First-principles data

| Crystal | Case | Theory | Remark | Result |
|---|---|---|---|---|
| Pm3̄m SrMg (110)/I4/mmm strontium peroxide (001) interface | - | r²SCAN+rVV10 | - | shortest interfacial contact distance 1.95 Å; interface dipole potential 0.21 eV |
| sodium (110) on tungsten disilicide (110) (molybdenum disilicide type) | - | r²SCAN+rVV10 | - | work of separation W_sep 1.12 J/m²; W_ad (capped at 2γ_metal) 0.53 J/m²; contact angle (CA) 0 degrees; film–substrate separation 2.64 Å |
| S substituting for Si at the NiSi₂(110)/Si(110) interface | 1.59×10¹⁴/cm² | HSE06 | an idealized interface; the same calculation in r2SCAN failed its lab check | Schottky barrier height for electrons 0.35 eV; hole Schottky barrier height 0.80 eV |
| amorphous Ta2O5 on monolayer WS2 | - | r²SCAN with hybrid band edges | a learned potential made the glass; this method failed its lab check | CBO (insulator minus the semiconductor) 0.721 eV; VBO (barrier for holes from the semiconductor into the insulator) 2.868 eV |
| zinc oxide (0001̄) contacted by ScPd₂Ga | - | r²SCAN | - | areal energy density of the interface -3.11 J/m² |
| R3̄m yttrium oxyfluoride (011̄2)/Fm3̄m silver (111) interface | - | r²SCAN+rVV10 | this method missed its lab check | film k-value (static, out-of-plane) 12.0 |
| zinc oxide (101̄0) contacted by HfGa₃ | - | r²SCAN with HSE06 band edges | this method failed its lab check | electron barrier height -0.40 eV; hole barrier height 2.90 eV |
| P-3m1 La2O2S(0001) on P43212 Y2Ge2O7(100) | - | r²SCAN+rVV10 with HSE06 band edges | - | valence band discontinuity ΔE_v (positive if higher in the film) 2.36 eV; conduction band discontinuity ΔE_c (positive if higher in the film) 0.61 eV |
| Pnma InSbS₃ (001)/Pnma molybdenum trioxide (100) interface | - | r²SCAN+rVV10 | - | work of separation W_sep 0.19 J/m²; shortest interfacial contact distance 3.10 Å; interface dipole potential -0.57 eV |
| Pm-3m NbIr3(110) on P63/mmc CuScO2(11-20) | - | r²SCAN+rVV10 | - | shortest interfacial contact distance 1.92 Å; interface dipole potential 0.94 eV |
| S_Si substitutional impurity at the CoSi₂(001)∥Si(001) interface, half-monolayer Co structure | 1.69×10¹⁴/cm² | HSE06 | another sort of site lies lower; the contact is strongly strained; a lone dopant may differ; an idealized interface; the same calculation in r2SCAN failed its lab check | E(impurity at interface) − E(impurity in bulk Si) -1.77 eV; ΔE_seg (CoSi₂ bulk → interface) -0.94 eV; relative solute energy in bulk CoSi₂ (solute in bulk Si taken as zero) -0.83 eV |
| P6₃22 nickel nitride (0001)/Fm3̄m LaMg₃ (111) interface | - | r²SCAN+rVV10 | - | work of separation W_sep 3.58 J/m²; shortest interfacial contact distance 2.05 Å; ΔΦ (film relative to the substrate) 2.47 eV |
| Fd3̄m YRh₂ (100) on a C2/c bismuth tetratitanate (100) substrate | - | r²SCAN+rVV10 with HSE06 band edges | this method failed a lab check: a barrier's change between two metals on one substrate | electron barrier height 0.39 eV; hole barrier height 3.16 eV |
| Pm-3m BaZrO3(100) on Fm-3m Ag(100) | - | r²SCAN+rVV10 | it rests on a soft mode; this method missed its lab check | film k-value (static, out-of-plane) 49.5 |
| Cu(001) on V-ended V2AlC(0001) (211 MAX structure) | - | r²SCAN+rVV10 | - | work of separation W_sep 4.46 J/m²; W_ad (capped at 2γ_metal) 4.04 J/m²; contact angle (CA) 0 degrees; film–substrate separation 2.08 Å |
| R3̄m PdCoO₂ (0001) on a Pnma gadolinium orthogallate (001) substrate | - | r²SCAN+rVV10 with HSE06 band edges | this method failed a lab check: a barrier's change between two metals on one substrate; 4f levels left out | electron barrier height 3.00 eV; hole barrier height 2.82 eV |